Calculated properties

We ran r2SCAN on Ba4RhPd3 (P-3m1) and found that its incompressibility is 42 GPa.